Calculated properties

Calculations on the (10$\bar{1}$0) IrLi$_2$Si$_3$ surface (space group P6$_3$/mmc) (8.6 Å film) with DFT-r2SCAN yield a surface formation energy of 1.0 J/m^2.